Within ωB97M-V/C-PCM//B3LYP-D4, the reaction of the HF2⁻ anion with In(OH)2(H2O)–OIn(OH)2(H2O) (model compound for In2O3) that cleaves the In–O linkage in water (3 added explicit waters, c(etchant) = 1 mol/L, via initial addition of the new group to the metal) (remark: this method missed its lab check; the metal has fewer neighbors than in many solids, so may react far more easily than its film; the metal may hold too few waters; ωB97M-V's barriers on metals are below measured ones; forms with a further bridge, which can be much lower, were left out) is found to have a Gibbs energy barrier at 25 °C (largest rise from the reactants or any minimum reached first) of 42.3 kJ/mol and a log10 of the Eyring rate per bond in s⁻¹ (25 °C, 1 mol/L of etchant) of 5.4.
Within r2SCAN-D4/SMD//B3LYP-D4, the cleavage of the Si–N bond of the silicon nitride cluster model Si(NHSiH3)2(OH)-NHSiH3 by H2SO4 in aqueous solution (3 additional explicit water molecules, 1 M preassociated etchant, associative pathway) (remark: this method missed its lab check; ωB97M-V's Si-N barriers are far below those from measured etch rates) is found to have a Gibbs energy barrier at 25 °C (largest rise from the reactants or any minimum reached first) of 24.3 kJ/mol and a log10 of the Eyring rate per bond in s⁻¹ (25 °C, 1 mol/L of preassociated etchant) of 8.5.
Within LC-ωPBE-D3(BJ)/SMD//B3LYP-D4, the oxidative attack of H2O2 on the Si–Si bond of the SiGe model cluster SiH(GeH3)2-SiH3 in aqueous solution (3 addl. explicit H2O, 1 M etchant, alt. path (not lowest found), stepwise oxidation) (remark: this method missed its lab check) is found to have a Gibbs energy barrier at 25 °C (largest rise from the reactants or any minimum reached first) of 154.0 kJ/mol.
Within ωB97M-V/C-PCM//B3LYP-D4, the aqueous cleavage of the Si-O bond of Si(OH)3-OPO(OH)2 (a cluster model of phosphosilicate glass) by HF with H3O⁺ (3 additional explicit water molecules, 1 M preassociated etchant, associative pathway) (remark: this method missed its lab check) is found to have a Gibbs energy barrier at 25 °C (largest rise from the reactants or any minimum reached first) of 40.1 kJ/mol and a log10 of the Eyring rate per bond in s⁻¹ (25 °C, 1 mol/L of preassociated etchant) of 5.8.
the aqueous cleavage of the Si-O bond of Si(OSiH3)3-OH (a cluster model of SiO2) by two HF (3 further explicit waters, etchant at 1 mol/L, its parts already together, an alternative to the lowest path found, associative path) was studied in ωB97M-V/SMD//B3LYP-D4 (remark: this method missed its lab check), where its Gibbs energy barrier at 25 °C (largest rise from the reactants or any minimum reached first) equals 65.3 kJ/mol.
Within LC-ωPBE-D3(BJ)/SMD//B3LYP-D4, the cleavage of the Si–Si bond in the Si cluster model SiF3-SiH3 by aqueous HF2⁻ (3 extra explicit H2O, [etchant] = 1 M, associative pathway) (remark: this method missed its lab check) is found to have a Gibbs energy barrier at 25 °C (largest rise from the reactants or any minimum reached first) of 74.2 kJ/mol and a log10 of the Eyring rate per bond in s⁻¹ (25 °C, 1 mol/L of etchant) of -0.2.
Within r2SCAN-D4/SMD//B3LYP-D4, the aqueous oxidation of the Si-Ge bond of SiH2F-GeH3 (a cluster model of SiGe) by H2O2 (3 further explicit waters, etchant at 1 mol/L, multistep oxidation) (remark: this method missed its lab check; ωB97M-V's barriers for Ge and SiGe are far above those from measured etch rates) is found to have a Gibbs energy barrier at 25 °C (largest rise from the reactants or any minimum reached first) of 32.7 kJ/mol and a log10 of the Eyring rate per bond in s⁻¹ (25 °C, 1 mol/L of etchant) of 7.1.
the reaction of the OH⁻ anion with Si(OH)3–OSiH3 (model compound for SiO2) that cleaves the Si–O linkage in water (no further explicit waters, etchant at 1 mol/L, associative path) was studied in r2SCAN-D4/SMD//B3LYP-D4 (remark: this method missed its lab check; with so few waters the separated reactants lie too high, so the etchant seems too reactive), where its Gibbs energy barrier at 25 °C (largest rise from the reactants or any minimum reached first) equals 55.7 kJ/mol and its log10 of the Eyring rate per bond in s⁻¹ (25 °C, 1 mol/L of etchant) equals 3.0.